DFT results

When TiCl4 on the clean bixbyite In2O3(111) surface (molecularly adsorbed at 0.56 per nm²) is calculated with RPBE-D3//r2SCAN+rVV10 (remark: not checked against measurements; partly dissociated, with a bond stretched by over 18%; at best metastable, as a reacted form is lower in r2SCAN+rVV10; a bond of the surface opens), the E_ads (negative for stable adsorption) is -1.86 eV.

When the reaction Si-OH + H2 → Si-H + H2O of one molecule with one Si-OH bond in amorphous SiO2 containing one OH for every six silicon atoms (simulated as Si36O75H6) (at a representative 1.62 Å Si–O bond, with the attacked Si coordinated by 4 O, and the leaving O by 1 H and 1 Si at 116° to that bond) is calculated with r2SCAN+rVV10 (remark: the glass is a bond-switching model), the ZPE correction to the energy of the reactant complex (relative to the isolated molecule and pristine glass) is 0.11 eV, the zero-point vibrational energy (ZPVE) correction to the saddle-point energy relative to the free molecule and the gas-free glass is 0.14 eV and the zero-point vibrational energy correction to ΔE_rxn (from the separated molecule and glass, by-product taken out to the gas phase) is 0.16 eV.

We ran r2SCAN+rVV10 on rescaled rev-vdW-DF2 geometries on Pt_Al in NiAl(110) (Al/Ni-terminated, site depth 2.1 Å) (remark: the same calculation in rev-vdW-DF2 missed its lab check on pure metals) and found that its energy to replace one aluminum atom with platinum using the elemental solids as reservoirs is 0.95 eV and its seg. energy (ref. like site at depth 4.2 Å, negative favors this site) is 0.17 eV.

When solid Cu(C7H10F6NO)2 (C7H10F6NO has SMILES CNC(C)CC([O-])(C(F)(F)F)C(F)(F)F) (crystal of discrete molecules packed in P2/c, 2 f.u. in the primitive cell) is calculated with r2SCAN+rVV10//rev-vdW-DF2 (remark: the same calculation in rev-vdW-DF2 missed its lab check on differences between like compounds), the electronic sublimation energy (no vibrational corrections) is 138.7 kJ mol⁻¹ and the Δ_subH at 298 K is 132.9 kJ mol⁻¹.

We ran transition-state theory with Eckart tunneling on ωB97M-V//ωB97X-D3(BJ) on the gas-phase ligand exchange Ni(CH2CHCH2)2 + AlH3 → NiH(CH2CHCH2) + AlH2(CH2CHCH2) (remark: not checked against measurements; in ωB97M-V at 300 °C it's limited by the products' separation, so only an upper bound; overstated, as the saddle lies below the reactants; the pair may be trapped as a complex) and found that its decadic logarithm of the reaction rate constant in cm³ per molecule per second at 100 °C in the high-pressure limit is -22.2, its decadic logarithm of the reaction rate constant in cm³ per molecule per second at 200 °C in the high-pressure limit is -18.9, its decadic logarithm of the reaction rate constant in cm³ per molecule per second at 300 °C in the high-pressure limit is -16.7 and its decadic logarithm of the reaction rate constant in cm³ per molecule per second at 400 °C in the high-pressure limit is -15.2.

When the dissociation of adsorbed CF3CHO into adsorbed CF3CO and H on Ir(111) is calculated with rev-vdW-DF2 (remark: the saddle is mainly another motion than the bond's breaking), the transition-state C–H bond length for the bond being broken is 1.20 Å, the rigid-slab imaginary frequency at the first-order saddle point, given as a positive number is 29 cm^-1, the net Bader charge of the adsorbate at the transition state is -0.52 e and the zero-point energy contribution to the forward activation barrier is -0.07 eV.

When gaseous [Sr(Me-amd)2]2 (Me-amd: N,N'-dimethylacetamidinato) is calculated with PBE0-D3(BJ), the shortest Sr-N distance, centre to ligand is 2.496 Å, the r_max(Sr–N), central atom to ligand is 2.712 Å, the IAO partial charge of the central Sr atom is 1.77 e, the net atomic charge of the central strontium atom by Bader partitioning is 1.61 e and the central atom–central atom distance is 3.383 Å.

When I in place of one Mo atom 2.3 Å below the Mo/Si-terminated tetragonal MoSi2(110) surface (I relaxes off the site) is calculated with RPBE on rescaled rev-vdW-DF2 geometries (remark: the same calculation in rev-vdW-DF2 missed its lab check on pure metals; a host atom moved far off its site; metastable, as a structure with a displaced host atom lies over 1 eV lower), the E_sub (I from HI(g) − ½H2(g), Mo to Mo(s)) is 6.34 eV and the seg. energy (ref. like site at depth 4.6 Å, negative favors this site) is -2.09 eV.

We ran ωB97X-D3(BJ) on gaseous Nb(CH3O)4(CH3) and found that its electric dipole moment is 1.62 D.

We ran r2SCAN meta-GGA on an O atom (bonded to 3 Zn; 3.23 Å from the defect) at interstitial H (charge -1; as H on metal; nearest metals Ga at 1.6 Å, Zn at 1.9 Å, Zn at 2.6 Å, Ga at 2.7 Å and Ga at 3.1 Å) in amorphous indium gallium zinc oxide with an atomic ratio of In:Ga:Zn = 1:3:6 (remark: not checked against measurements; a learned potential made the glass; usually not the lowest form at this charge; without the cell's charged background, about 0.2 eV higher per unit of positive charge; with the core hole its sign may differ) and found that its initial-state contribution to the O 1s binding energy shift from the average over O atoms in the defect-free film is -0.48 eV and its initial-state ΔBE(O 1s) vs. the same atom without the defect is 0.01 eV.

We ran r2SCAN+rVV10 on the reaction H* + H* → H2(g) (recombinative desorption) at the two atoms of one dimer (Si-H and Si-H) on otherwise clean Si (001)-2×1 surface with −1.5% in-plane lattice strain (surface cell area 2.29 nm²) and found that its R(H-H) in the transition-state geometry, new bond is 1.00 Å, its TS bond length of the shorter of the two Si–H bonds that are cleaved is 1.66 Å, its R(Si-H) in the transition-state geometry, longer of the two bonds broken is 2.03 Å and its lower bound on the size of the imaginary frequency along the reaction coordinate at the TS is 934 cm^-1.

We ran optB88-vdW//rev-vdW-DF2 on the formation of OH* and Cl* from HCl* and O* on the Si-terminated PtSi (011) facet in the b < a < c cell setting (remark: the same calculation in rev-vdW-DF2 missed its lab check; the surface itself rearranges; no saddle, as the path falls straight to the products; the top lies below the separated reactants or products) and found that its energy barrier of the proposed pathway from the isolated adsorbed reactants is -0.25 eV.

We ran r2SCAN+rVV10 on one tantalum atom adsorbed on the bare (001) face of β-phase Mo2N (remark: this method missed its lab check on barriers; the adatom is metastable, as it's lower once it enters or rearranges the surface; the slab's magnetism may be an artefact) and found that its hopping barrier along the easiest diffusion direction is 1.001 eV.

When the non-dissociated screw dislocation in BAs in F-43m (Burgers vector 1/2⟨110⟩, line along ⟨110⟩, core structure: shuffle set, in the middle of a six-membered ring, dipole array with cores 17 Å apart) is calculated with r2SCAN meta-GGA (remark: not checked against measurements), the dislocation core energy with the core cutoff radius set to b is 0.955 eV/Å, the dislocation line energy (core + elastic) is 1.738 eV/Å, the elastic energy prefactor Kb²/(4π) of the dislocation line is 0.751 eV/Å and the dislocation formation volume per unit length is 1.9 Å³/Å.

When a Zn atom (bonded to 5 O; 3.80 Å from the defect) at an O vacancy holding one H (charge +1; as H on metal; the missing O was bonded to 1 Ga and 3 Zn; nearest metals Ga at 1.9 Å, Zn at 2.1 Å, Zn at 2.7 Å, Zn at 3.3 Å and Zn at 3.4 Å) in low-density amorphous InGaZnO4 (5.53 g/cm³) is calculated with r2SCAN meta-GGA (remark: such values missed their lab check; a learned potential made the glass), the C_Q (e²qQ/h) of ⁶⁷Zn is -27.3 MHz and the asymmetry parameter of the nuclear quadrupole interaction is 0.30.

We ran r2SCAN meta-GGA on the V_{Sn}-Ta_{Sn} associate in tetragonal rutile SnO2 (defect charge of -3) (remark: such values missed their lab check) and found that its mean initial-state O 1s binding energy shift of 2 atoms at 1.4 Å from the defect centre, relative to the pristine crystal is -1.46 eV, its initial-state O 1s core-level binding energy shift relative to the pristine crystal, averaged over 2 atoms at 2.6 Å from the defect center (lower value of 2 inequivalent site types at that distance) is -2.27 eV, its oxygen 1s initial-state chemical shift in binding energy, referenced to the perfect lattice and averaged over the 2 atoms in the higher-valued of 2 distinct sets lying 2.6 Å from the centre of the defect is -0.85 eV, its initial-state O 1s core-level binding energy shift relative to the pristine crystal, averaged over 2 atoms at 3.5 Å from the defect center (lower value of 2 inequivalent site types at that distance) is -2.66 eV, its oxygen 1s initial-state chemical shift in binding energy, referenced to the perfect lattice and averaged over the 2 atoms in the higher-valued of 2 distinct sets lying 3.5 Å from the centre of the defect is -0.98 eV and its O 1s binding energy shift relative to defect-free bulk in the initial-state approximation (single atom 4.0 Å from the defect centre) is -0.89 eV.

We ran DFT (PBEsol) on wurtzite AlN with Gd on 4.17% of the cation sites (stress-free, one quasi-random Al46Gd2N48 cell, uniform polarization reversal through the layered hexagonal structure) and found that its Psp (half the switching charge along c) is 130.5 μC/cm².

We ran PBEsol on rescaled r2SCAN geometries on a free-standing 0.63 nm thick (110) film of RhAl in Pm-3m (3 atomic layers, with 8 N atoms/nm² adsorbed in an ordered layer on the top face, 300 K, current along [001]) (remark: not checked against measurements; functionals differ widely on its moments) and found that its Sharvin conductance per unit width is 7.11 G₀/nm, its ballistic conductance per unit area is 0.873 ×10¹⁵ S/m², its ballistic conductance per area normalized to the bulk value is 1.81, its fraction of bulk conductivity at the same constant scattering time is 1.11 and its G_bal/G_bal,clean along the same crystal direction is 1.03.

We ran rev-vdW-DF2 on CH3I surface species on a NiSi2(111) slab with silicon termination (remark: this method missed its lab check) and found that its adsorption energy (negative values indicate binding) is -0.38 eV and its ΔEf (vs. CH4(g), HI(g), H2(g)) is 0.28 eV.

We ran CCSD(T)//ωB97X-D3(BJ) on the gas-phase dissociative ionization e⁻ + SbCl2(NMe2) → SbCl(NMe2)⁺ + Cl + 2 e⁻ (remark: not checked against measurements) and found that its thermodynamic energy threshold E_thr at 0 K is 10.23 eV.

We ran r2SCAN meta-GGA on tetragonal HfO2 in P42/nmc with Si at 3.12% of the cation sites and uncompensated O vacancies at 3.12% of the O sites (unstressed, disorder represented by a single Hf31SiO62 quasirandom cell) (remark: the same calculation in r2SCAN+rVV10 missed its lab check; the tetragonal cell is distorted, and is tetragonal only on average; the cell is held, and may deform if free; functionals disagree widely; the atoms moved further after the cell was relaxed, which leaves some stress) and found that its average low-frequency dielectric constant at constant strain is 34.0, its lowest principal static κ at fixed strain is 18.7, its intermediate principal static κ at fixed strain is 39.8 and its highest principal static k value at fixed strain is 43.5.

We ran DD-r2SCAN on Bi_{Si} in β-Si3N4 (spin-polarized, total moment 1 μB at charge state 0 and 0 μB at charge state -1, not the lowest-energy structure but a metastable one at charge state -1) (remark: one charge is never the lowest (negative U)) and found that its mass-weighted displacement ΔQ between charge states 0 and -1 is 3.96 amu^½ Å and its maximum atomic displacement between charge states 0 and -1 is 0.27 Å.

We ran HSE06 on r2SCAN geometries on a Zn atom (bonded to 4 O at 1.93 to 2.04 Å) in a-GaZnO (Ga:Zn = 1:2) (sample 2, generated by quenching, no defect introduced) (remark: such values missed their lab check; a learned potential made the glass) and found that its C_Q (e²qQ/h) of ⁶⁷Zn is -11.1 MHz.

We ran RPBE//rev-vdW-DF2 on Rh(acac)3 adsorbed on Rh(111) precovered with 3.8 CO per nm² (1.57 nm² cell, acac: acetylacetonate) (remark: the same calculation in rev-vdW-DF2 missed its lab check on clean surfaces) and found that its adsorption energy (negative values indicate binding) is 1.65 eV and its adsorption energy penalty vs. the clean surface (positive = weaker binding) is 0.10 eV.

When a Ga atom (bonded to 5 O; 3.76 Å from the defect) at interstitial H (charge +1; as a hydroxyl; nearest metals Ga at 2.3 Å, Ga at 2.5 Å, Ga at 2.5 Å, In at 2.6 Å and Zn at 3.0 Å) in amorphous indium gallium zinc oxide with an atomic ratio of In:Ga:Zn = 2:2:1 is calculated with r2SCAN meta-GGA (remark: such values missed their lab check; a learned potential made the glass), the ⁷¹Ga quadrupole coupling C_Q (eQV_zz/h) is -13.6 MHz and the asymmetry parameter of the nuclear quadrupole interaction is 0.78.

We ran HSE06 on r2SCAN geometries on an O atom (bonded to 2 Ga and 1 Zn; 3.00 Å from the defect) at an O vacancy (charge 0; the missing O was bonded to 1 Ga and 3 Zn; nearest metals Zn at 1.5 Å, Ga at 1.7 Å, Zn at 1.8 Å, Zn at 2.5 Å and Ga at 3.3 Å) in a-GaZnO (Ga:Zn = 1:1) (remark: such values missed their lab check; a learned potential made the glass) and found that its nuclear quadrupole coupling constant C_Q of ¹⁷O is 4.82 MHz.

We ran DD-PBE0 on HSE06 geometries on V_{Ge} in zinc blende SiGe in F-43m (an ordered alloy, charge -3, spin 1/2, about C2v symmetry, nucleus: Ge with 4 Si at 2.41 to 2.56 Å, 2.56 Å from the atom with the most spin, mean of 2 alike) (remark: a lower, rearranged state exists; the state is in doubt; the isotropic part lacks core polarization) and found that its ⁷³Ge isotropic HF parameter a is -49.1 MHz and its anisotropic ⁷³Ge hyperfine coupling constant b (A∥ = a + 2b) is -3.14 MHz.

We ran CCSD(T)//ωB97X-D3(BJ) on F atom loss from gaseous TiF(OH) to form Ti(OH) (remark: not checked against measurements; a ground state's spin is unsure) and found that its bond dissociation energy (BDE) at 0 K is 6.78 eV.

We ran RPBE//rev-vdW-DF2 on the reaction Ru(dmbd)(CO)3* → Ru(CH3C(CH)C(CH2)CH3)(CO)3* + H* on Ru(0001) precovered with 10.1 H per nm² (1.59 nm² cell, dmbd: 2,3-dimethylbutadiene) (remark: the search may have missed a lower arrangement of the layer; it binds differently on the clean surface) and found that its transition-state destabilization relative to the clean surface, both energies referenced to the gas (positive = less stable) is 0.74 eV.

We ran r2SCAN+rVV10 on polar o-ZrO2 with 6.25% of the cations replaced by Ti (zero stress, single Zr30Ti2O64 SQS cell, homogeneous polarization switching with polar and spacer layers interchanged) (remark: the band's highest image may be no saddle; another path to the same state is lower) and found that its cell volume per cation at the saddle point is 36.38 Å3 and its computed electronic band gap (at the transition state) is 4.0 eV.

We ran HSE06 hybrid DFT on a Si atom (bonded to 2 O at 1.63 to 1.64 Å, 1 N at 1.72 Å and 1 Si at 2.52 Å; 1.4 Å from the defect's centre; 3.7 Å into the amorphous Si4O5N2 from the interface) at an O vacancy (charge 0; 4.8 Å into the amorphous Si4O5N2 from the interface) in a stack of Si4O5N2-covered Si(001) (remark: one small model of the interface) and found that its ground-state IAO charge of Si is 1.31 e.

We ran HISS on a Si dangling bond (backed by three N) near the interface of SiO2 on Si3N4 (model 2) (2.4 Å into the amorphous Si3N4 from interface 2) (remark: one site in one model; the same calculation in HSE06 missed its lab check) and found that its effective correlation energy U_eff at charge state 0 is 1.64 eV.